Simulation summary

## amorphous Al2SiO5 with one added La atom, charge state q = +3, electron chemical potential at midgap, average over the cells' most stable sites
HSE06 on r2SCAN geometries results
remark: not checked against measurements; a learned potential made the glass
E_sol (ref. free La atom): -8.35 eV

## Zr at the bcc Mo Σ9 (221)[1-10] symmetric tilt GB, 0.89 nm² per solute atom
RPBE results
remark: only its sign in r2SCAN was checked against measurements
Rice-Wang change in work of separation per solute atom, solute at its most stable site on either fracture surface (negative if embrittling): 0.24 eV

## CuCl2(001) surface, reaction Cu* + Cl* + HCOOH(g) → Cu(HCOO)* + HCl(g) at a top Cu atom (originally bonded to 4 Cl), simulation cell with a 1.67 nm² cross-section parallel to the surface
RPBE//r2SCAN+rVV10 results
remark: not checked against measurements; a lower magnetic state may exist; its electronic state is in doubt
ligand uptake energy (negative = exothermic): 0.75 eV

## MgCp2 adsorbed on bare Ge(100), with buckled dimers (p(2×2)), coverage 0.78 per nm², intact
ωB97M-V//r2SCAN+rVV10 results
remark: the same calculation in r2SCAN+rVV10 missed its lab check; partly dissociated, with a bond stretched by over 18%
adsorption energy (negative if bound): -1.48 eV

## Si(100)-(2×1) with coadsorbed NH2 and H (one pair per dimer, all NH2 along one edge of the dimer row), band of the N-H stretch of NH bonded to Hf and Si (one mode per cell) at the reacting site after the step N-H* + HfCl4 → N-HfCl3* + HCl, cell covering 1.2 square nanometres
r2SCAN+rVV10 results
remark: the product may have lower forms
ν̃_harm: 3429 cm^-1
anharmonic frequency (Morse estimate): 3262 cm^-1
harmonic wavenumber after deuteration (H → D): 2506 cm^-1

## Cp adlayer on silicon-terminated Mo5Si3(110), 1.01 nm² of surface per periodic cell
optB88-vdW//rev-vdW-DF2 results
remark: not checked against measurements; at best metastable in rev-vdW-DF2
ΔEf per adsorbate at 6.0 nm^-2 vs. CH4(g) and H2(g), mean: 6.03 eV

## pristine Cu(111), C atom (in C5H5; bonded to H and 2 C, and to Cu of the surface; one of 4 alike) of reacted MgCp2 (split into C5H5Mg (on Cu) and C5H5 (on Cu)), areal coverage of 1.14 per square nanometer
RPBE ΔSCF on r2SCAN+rVV10 geometries results
remark: its lab check passed, but had no case like this; other products may be lower
C 1s BE (vs. EF, one-point calibration to experiment): 284.09 eV

## MgO(100) (clean surface), Cl atom (bonded to Mo, and to Mg of the surface) of intact adsorbed MoO2Cl2, areal coverage of 0.71 per square nanometer
r2SCAN+rVV10 results
remark: a bond of the surface opens
Cl–Mo bond length: 2.45 Å
r(Cl_ads–Mg_surf): 2.56 Å
height above the topmost non-hydrogen atom of the adsorbate-free surface: 2.6 Å

## Sr in place of Hf paired with a vacancy of O at the 180° domain wall on (010) in polar orthorhombic (Pca21) HfO2, with the tetragonal pattern kept and the polar layers in register, charge 0, defect at (0, 0, 0) and (0.25, -0.25, 0.25) of the non-polar parent's cell, 3-fold O site, one defect per 53 Å² of wall, wall moving with oxygen staying in its cation tetrahedron
HSE06 on r2SCAN+rVV10 geometries results
remark: not checked against measurements
activation energy for motion of an equal area of pristine domain wall: 0.254 eV

## dissociative attachment of a free electron to SF2Cl (gas phase, products SFCl⁻ and F)
r2SCAN-D4//ωB97X-D3(BJ) results
remark: not checked against measurements
thermochemical threshold at 0 K: 0.53 eV

## the reaction Ni(tmeda)* + O* → Ni(CH3N(CH3)CH2CHN(CH3)CH3)* + OH* on Ni(111), tmeda: tetramethylethylenediamine
rev-vdW-DF2 results
remark: this method missed its lab check; a lower minimum lies just before the saddle
activation barrier with respect to the separately adsorbed reactants: 1.70 eV

## a free-standing (111) film of 2 cation layers cut from polar orthorhombic (Pca21) HfO2, polar axis c, in-plane lattice relaxed, with areas as cut, bare, faces named by its polarization as cut
r2SCAN on r2SCAN+rVV10 geometries results
remark: not checked against measurements; the film left that phase as it relaxed, and what it became depends on the search
slab energy in excess of the bulk crystal divided by the total area of both surfaces: 0.975 J m-2
E − E(bulk monoclinic P21/c): 745.2 meV per cation
vacuum level difference between the polar faces (positive minus negative): 0.00 eV

## gaseous TaCl3(OtBu)⁻, singlet, anion of: (tert-butoxo)trichlorotantalum
ωB97M-V//ωB97X-D3(BJ) results
remark: spin-contaminated
singlet-to-triplet electronic energy change: 0.22 eV

## β-gallium oxide, F–vacancy complex (F(O)–V(O)), ground-state configuration along the migration path
HSE06 results
remark: a rival form or path lies close; not checked against measurements
lowest of the three principal elastic dipole components, charge +1, Fermi level pinned to the VBM (positive = lattice dilation): -9.0 eV
intermediate principal double-force moment of the defect (elastic dipole, positive = expansive), charge +1, Fermi level at the top of the valence band: -0.5 eV
most positive principal value of the elastic dipole tensor for charge state +1, Fermi level pinned at the VBM (positive for an expansive defect): 2.4 eV

## polar orthorhombic (Pca21) HfO2 with Sc on 12.5% of the cation sites and Nb on 12.5% of the cation sites, stress-free, one quasi-random Hf24Sc4Nb4O64 cell, uniform polarization reversal with oxygen crossing the cation planes, through Pbcm
r2SCAN+rVV10 results
mean anion shift relative to the cation sublattice: 0.683 Å
path-averaged Z* per anion: -2.02 e

## a-SiCN:H with 39 at.% H (modeled as Si36N22C28H54), reaction Si-C + HBr → Si-Br + H-C of one molecule with one Si-C bond, minimum over the sampled bonds of this type
r2SCAN+rVV10 results
remark: this method missed its lab check on reaction energies; the glass is a bond-switching model
product-state energy with the free molecule plus empty glass as the zero of energy (negative = more stable): -1.58 eV